Computed values

Crystal	Symmetry	Method	Remark	Result
AuKBr3	C2/m	PBEsol	doubtful	reciprocal of the direction-averaged inverse hole effective mass 0.378 m0
Sr2HfTiO6	I4/m	MVS	doubtful	reciprocal of the direction-averaged inverse hole effective mass 1.728 m0
SrSbS2I	P21/m	TASK	-	reciprocal of the direction-averaged inverse hole effective mass 0.762 m0
AlGaBaTe4	P4/nbm	PBEsol	-	reciprocal of the direction-averaged inverse hole effective mass 0.287 m0; G_VRH 14.08 GPa; Young's modulus E in the Hill approximation 35.53 GPa; elastic modulus C11 38.52 GPa; elastic modulus C12 15.76 GPa
CoTeBr	R3m	r²SCAN+rVV10	doubtful	reciprocal of the direction-averaged inverse hole effective mass 1.740 m0
CuC4N2H4Cl2	C2/m	HISS	doubtful	reciprocal of the direction-averaged inverse hole effective mass 1.391 m0
InTlK4Cl6	C2/m	PBEsol	doubtful	reciprocal of the direction-averaged inverse hole effective mass 1.023 m0
AlGaIn2Te4	C2	r²SCAN	-	reciprocal of the direction-averaged inverse hole effective mass 0.654 m0
BeSiAs2	Pmn2_1	rSCAN	doubtful	reciprocal of the direction-averaged inverse hole effective mass 0.409 m0
CdZn4S3Se2	I-4m2	PBEsol	-	reciprocal of the direction-averaged inverse hole effective mass 0.309 m0; G_VRH 27.59 GPa; Young's modulus E in the Hill approximation 73.15 GPa; elastic modulus C11 114.8 GPa; elastic modulus C12 34.96 GPa
AuTlThSeS2	Cmcm	PBEsol	-	reciprocal of the direction-averaged inverse hole effective mass 0.703 m0; median optical excitation energy 4.101 eV; formation energy referenced to the Cmcm phases of ThTlAuSe3 and ThTlAuS3 2.004 meV/atom
NaLi2Nb3Rh3In3	Imm2	PBEsol	doubtful	reciprocal of the direction-averaged inverse hole effective mass 0.309 m0